crystal; case; functional; result
fourth transition state in the aqueous cleavage of the Ge-O bond of Ge(OH)3-OSiH3 (a cluster model of SiGe's oxide) by oxalic acid; "3 further explicit waters, etchant at 1 mol/L, associative path; at this point: H transfer"; B3LYP-D4/C-PCM; "Ge–O_LG distance (LG: leaving group) 1.821 Å; magnitude of the imaginary vibrational frequency 469 cm^-1"
third saddle point along the reaction coordinate for Ge–O cleavage by HF2⁻ in water (GeO2 modeled as a Ge(OH)3-OGe(OH)3 cluster); "1 further explicit water, etchant at 1 mol/L, associative path; at this point: Ge-O breaks"; B3LYP-D4/C-PCM; "Ge–O_LG distance (LG: leaving group) 2.722 Å; magnitude of the imaginary vibrational frequency 69 cm^-1"
first intermediate in the aqueous cleavage of the Ge-O bond of Ge(OH)-OGeOH (a cluster model of GeO) by F⁻; "3 further explicit waters, etchant at 1 mol/L, associative path; at this point: adduct"; B3LYP-D4/C-PCM; Ge–O_LG distance (LG: leaving group) 1.883 Å
GeO model cluster Ge(OH)-OGeOH at the second transition state of its germanium–oxygen bond scission by HCl in aqueous medium; "3 further explicit waters, etchant at 1 mol/L, its parts already together, associative path; at this point: H transfer"; B3LYP-D4/C-PCM; "Ge–O_LG distance (LG: leaving group) 1.831 Å; magnitude of the imaginary vibrational frequency 614 cm^-1"
fourth transition state in the aqueous cleavage of the Ge-O bond of GeF3-OSi(OH)3 (a cluster model of a silicate of Ge) by HF; "3 further explicit waters, etchant at 1 mol/L, associative path; at this point: Ge-O breaks and H transfer"; B3LYP-D4/C-PCM; "Ge–O_LG distance (LG: leaving group) 3.148 Å; magnitude of the imaginary vibrational frequency 49 cm^-1"
the intermediate in the aqueous cleavage of the Ge-O bond of GeH2(GeH3)-OH (a cluster model of germanium) by OH⁻; "3 further explicit waters, etchant at 1 mol/L, associative path; at this point: adduct"; B3LYP-D4/C-PCM; Ge–O_LG distance (LG: leaving group) 2.052 Å
first transition state in the aqueous cleavage of the Ge-O bond of Ge(SiH3)3-OH (a cluster model of SiGe) by OH⁻; "3 further explicit waters, etchant at 1 mol/L, associative path; at this point: Ge-O forms and H transfer"; B3LYP-D4/C-PCM; "Ge–O_LG distance (LG: leaving group) 1.886 Å; magnitude of the imaginary vibrational frequency 680 cm^-1; interatomic distance r(Ge-O) for the developing bond 2.730 Å; entering group–reaction centre–leaving group angle 178 °"
TS1 (aqueous Ge–O cleavage by HF2⁻, Ge(OH)3-OGe(OH)3 cluster model of GeO2); "2 further explicit waters, etchant at 1 mol/L, associative path; at this point: Ge-F forms and H transfer"; B3LYP-D4/C-PCM; "Ge–O_LG distance (LG: leaving group) 1.780 Å; magnitude of the imaginary vibrational frequency 98 cm^-1; interatomic distance r(Ge-F) for the developing bond 2.267 Å; entering group–reaction centre–leaving group angle 85 °"
first intermediate of Ge–O bond scission in Ge(OH)3-OGe(OH)3 (GeO2 cluster model) by HF in water; "6 further explicit waters, etchant at 1 mol/L, associative path; at this point: adduct"; B3LYP-D4/C-PCM; "Ge–O_LG distance (LG: leaving group) 1.881 Å; Ge-F bond length (entering group) 1.867 Å; angle between the newly formed bond and the leaving-group bond 178 °"